Calculated properties

H interstitial in 3:1:2 (In:Al:Zn) amorphous In-Al-Zn oxide, sample average / HISS (remark: a learned potential made the glass; not checked against measurements) / Ec − E(+1/-1) between the ground-state sites of the two charge states (q = -1: hydride only) -0.57 eV
gaseous RuMeCl2, name: dichloro(methyl)ruthenium / G0W0@ωB97X-D3(BJ)//ωB97X-D3(BJ) (remark: not checked against measurements) / EB of occupied level 7 (numbered from the HOMO, degenerate levels grouped) 11.7 eV / EB of occupied level 8 (numbered from the HOMO, degenerate levels grouped) 12.0 eV / EB of occupied level 9 (numbered from the HOMO, degenerate levels grouped) 12.0 eV / EB of occupied level 10 (numbered from the HOMO, degenerate levels grouped) 12.2 eV / EB of occupied level 11 (numbered from the HOMO, degenerate levels grouped) 12.6 eV / EB of occupied level 12 (numbered from the HOMO, degenerate levels grouped) 13.3 eV
2H-CdS (P6₃mc) doped with Cl at 6.25% of the S sites (1.2×10²¹ Cl per cm³), without spin-orbit coupling, r2SCAN+rVV10 cell size and shape kept as before doping, periodically spaced neutral dopants / HSE06 on r2SCAN geometries (remark: this method missed its lab check) / m*_opt ∥ c (undoped host, rigid bands, same n) 0.460 mₑ / rigid-band optical mass m*_opt perpendicular to c of the undoped crystal at matched electron density 0.493 mₑ
CoSi in P213, free-standing 1.77 nm thick (111) film, 28 atomic layers, unlike faces with the top one Co-terminated and cut 0.71 Å above the next Si layer, 300 K, current along [10-1] / PBEsol on rescaled r2SCAN geometries (remark: not checked against measurements; functionals differ widely on its moments) / ballistic conductance per unit width 3.97 G₀/nm / ballistic Landauer conductance per cross-sectional area G/A 0.174 ×10¹⁵ S/m² / ballistic conductance per area normalized to the bulk value 2.28 / σ/σ_bulk in the constant relaxation time approximation with τ = τ_bulk 1.47 / relative contribution of the majority spin channel to the total ballistic conductance 37 %
beryllium selenide in F-43m, #216, shear plane (111), shear direction [1-10], remaining stresses zero / r2SCAN / min. phonon freq. (35% shear strain, small-supercell q-points, excl. Γ acoustic modes, imaginary if < 0) 2.69 THz
thermal ALD of W from Cp2WH2 and H2O2 (precursor first) on W(110), doses: 10 Pa for 2 s then 100 Pa for 10 s, with 5 s purges / a mean-field microkinetic model on RPBE//rev-vdW-DF2 (worse than guessing on published processes) (remark: this model missed its lab check; the precursor already loosens a ligand as it lands; the model has no sink for the precursor's carbon, so any that stays limits growth; saturation is unsure, as dense layers rebuild the surface; self-limited growth, with solid W17O47 favoured) / net growth per cycle (GPC) of W at 300 °C 1.5 atoms/nm²
amorphous indium gallium oxide with an atomic In:Ga ratio of 1:2, Ga atom (bonded to 5 O at 1.86 to 2.12 Å), melt-quench model no. 4, without defects / HSE06 on r2SCAN geometries (remark: such values missed their lab check; a learned potential made the glass) / ⁷¹Ga quadrupole coupling C_Q (eQV_zz/h) -25.0 MHz
single-layer WS2, one impact of a neutral 15 eV Ar atom, normal impact on a slab at 0 K, aimed 0.1 Å off center in the widest gap between top atoms, with top S atoms 1.73 and 1.87 Å off the incident axis, signed depth from the topmost host atom, negative outward / r2SCAN molecular dynamics (remark: one trajectory, not a mean) / projectile depth at 1.3 fs -3.29 Å / projectile depth at 8.9 fs -2.64 Å / projectile depth at 16.7 fs -1.99 Å / projectile depth at 25 fs -1.35 Å / projectile depth at 33.3 fs -0.85 Å / projectile depth at 39.1 fs -0.62 Å
an O vacancy near the interface of SiO2 on the polar faces of 4H-SiC, 0.4 Å into the amorphous SiO2 from interface 2, the C face, (000-1), of 4H-SiC against SiO2, total charge 0, reaction: Si-C + NH3 → Si-NH2 + H-C / HISS (remark: one path at one site in one model; not checked against measurements) / reaction energy (negative = exothermic) -1.08 eV
gallium nitride, Li-Li pair (Li_i–Li_Ga), ground-state structure at each charge state q / HSE06 (remark: not checked against measurements) / thermodynamic transition level ε(+1/0) relative to the valence band maximum at a hydrostatic volumetric strain of -1.5% 0.236 eV / thermodynamic transition level ε(+1/0) relative to the valence band maximum at a hydrostatic volumetric strain of +1.5% 0.289 eV / ε(+1/0) − E_VBM at -2% biaxial (001) strain 0.187 eV / ε(+1/0) − E_VBM at +2% biaxial (001) strain 0.207 eV / ε(+1/0) − E_VBM for the lowest-energy orientation under [100] uniaxial stress at -1% strain 0.202 eV / ε(+1/0) − E_VBM for the lowest-energy orientation under [100] uniaxial stress at +1% strain 0.236 eV
diamond(111), with one H on each top C atom, after replacing 9.1 H per nm² by Cl, reaction H(surface) + HCl(g) → Cl(surface) + H2(g), 0.88 nm² slab cell / r2SCAN+rVV10 (remark: this method missed its lab check on metals) / average ΔE of reaction over the coverage range from zero to the present coverage 1.27 eV / mean energy of reaction for raising the coverage from 4.6 per nm² to this value 1.91 eV
isolated Ti adatom on strained Ir(111) (in-plane εxx = εyy = −1.5%) / r2SCAN+rVV10 (remark: not checked against measurements) / lowest hopping diffusion barrier 0.395 eV
α-cristobalite SiO2(101) with 4.9 single silanols per nm², reaction O-H* + O-Ta(NMe2)4* → (O)2Ta(NMe2)3* + HNMe2 (later ligand exchange; following O-H* + Ta(NMe2)5 → O-Ta(NMe2)4* + HNMe2; the grafted Ta is bonded to one O of the surface), 1.63 nm² cell / r2SCAN+rVV10 / shift in the cell's dipole toward the vacuum after the step and purge of any gaseous product, referenced to the pre-step surface -0.01 e Å
freestanding (011)-oriented HfO2 thin film 8 cation layers thick, cut from the ferroelectric orthorhombic Pca2_1 phase, substitutions of 2 N for 3 O on both sides, 1 per 37 Å² cell on each, polar c-axis / r2SCAN+rVV10 (remark: the same calculation in HSE06 missed its lab check; the k-mesh can miss a band edge) / ionisation energy I from bulk Ev at the surface with positive bound charge 6.49 eV
Ga3AlP4 in P-43m, #215, substitutional W impurity at the Ga site (W_Ga), ordered alloy / HSE06 (remark: spin-orbit coupling matters here, and is left out; less sure for a partly filled d or f shell) / trap level Et − Ev (+1/0) 1.17 eV / donor ionization energy (+1/0) 1.12 eV / acceptor ionization energy (0/-1) 1.83 eV / trap depth Ec − Et (0/-1) 0.46 eV
exchange reaction RuHF4(g) + AlH3(g) → RuH2F3(g) + AlH2F(g) / ωB97M-V//ωB97X-D3(BJ) (ωB97X-V for some structures) (remark: not checked against measurements; the saddle lies below the separated products; part of the path wasn't followed, so the barrier may be higher) / transition-state enthalpy at 298 K (relative to the separated reactants, quartet path) -140.1 kJ/mol
vacancy-mediated diffusion of substitutional Cu paired with a vacancy on the Al sublattice along the Σ3 (112)[1-10] symmetric tilt boundary of CsCl-type RhAl / r2SCAN (remark: not checked against measurements) / E_segr vs the same defect in bulk RhAl (<0 = bound) 0.25 eV
aluminum nitride, Zn-Y pair (Zn_Al–Y_Al), ground-state structure at each charge state q / r2SCAN (remark: not checked against measurements) / P_min (q = +1, EF at VBM), lowest principal value of the elastic dipole tensor Pij (P > 0 for expansion) 16.9 eV / intermediate principal value of the elastic dipole tensor (positive = expansive) for charge state +1, Fermi level at the VBM 20.0 eV / maximum eigenvalue of the elastic dipole tensor Pij for q = +1 and EF = E_VBM (positive = expansive) 23.7 eV
non-crystalline As2Se3, one CH4 molecule, at rest in the deepest energy well of a single cell, centered 2.57 Å from the closest atom of the undisturbed matrix, with a closest contact of 2.80 Å between H and Se / r2SCAN+rVV10 (remark: a learned potential made the glass) / sum of the net Bader charges of the molecule's atoms -0.04 e / longest intramolecular bond length 1.095 Å / Δr_max of the host atoms 1.02 Å / distortion energy of the glass matrix 0.20 eV
amorphous Ga2O3, O atom (bonded to 4 Ga; 3.46 Å from the defect) at interstitial H (charge -1; as H on metal; nearest metals Ga at 1.6 Å, Ga at 1.8 Å, Ga at 2.8 Å, Ga at 2.9 Å and Ga at 3.0 Å) / r2SCAN (remark: not checked against measurements; a learned potential made the glass; usually not the lowest form at this charge; without the cell's charged background, about 0.2 eV higher per unit of positive charge; with the core hole its sign may differ) / initial-state O 1s core-level binding energy shift relative to the O average in the defect-free film -0.55 eV / initial-state oxygen 1s core-electron binding energy minus that of the same atom without the defect 0.04 eV
monoclinic ZrO2 in P21/c, C on O's site next to Nb on Zr's site, charge -2, spin 1/2, on the O site with 4 Zr at a mean 2.21 Å, about C1 symmetry, nucleus: Nb with 1 C at 2.02 Å and 6 O at 2.10 to 2.33 Å, part of the defect and with the most spin / DD-PBE0 on HSE06 geometries (remark: transition-metal guests' couplings missed their lab check; the orbital term is left out, and may be large) / anisotropic hyperfine constant b of ⁹³Nb (A∥ = a + 2b) -90.4 MHz
individual Cr atom on an uncovered MgO(100) substrate / PBEsol (remark: the same calculation in r2SCAN+rVV10 missed its lab check on metal adatoms) / energy change on adsorbing an isolated atom on the surface (negative if bound) -0.646 eV
Pt_2/θ-TaN(0001):NH (1 ML, on the next N sites), prior to any reaction with the substrate / PBEsol (remark: the same calculation in r2SCAN+rVV10 missed its lab check; rests on an intact structure that is metastable against reacting with the surface; an idealized termination) / energy difference between heaped or upright and flat-lying structures (former minus latter) -0.75 eV
aqueous cleavage of the Si-O bond of SiF3-OAl(OH)3⁻ (a cluster model of a silicate of Al) by acid hydrolysis with H3O⁺, with 3 extra explicit water molecules and 1 M etchant, via an associative route / LC-ωPBE-D3(BJ)/SMD//B3LYP-D4 (remark: this method missed its lab check; includes the metal's uptake of water; the metal may hold too few waters; forms with a further bridge, which can be much lower, were left out) / ΔG(separated reactants → reactant complex) at 25 °C -14.1 kJ/mol / activation free energy ΔG‡ from the isolated reactants to TS1 at 25 °C (H transfer with formation of the Si-O bond) 16.0 kJ/mol / free-energy difference at 25 °C (first intermediate, an adduct, minus separated reactants) -6.9 kJ/mol / Gibbs free energy of the second transition state (H transfer) relative to the separated reactants at 25 °C 13.8 kJ/mol / relative free energy at 25 °C of the adduct formed as the second intermediate, with the sum of the isolated reactants set to zero 2.4 kJ/mol / Gibbs free energy of TS3 (Si-O bond cleavage) relative to the separated reactants at 25 °C 32.1 kJ/mol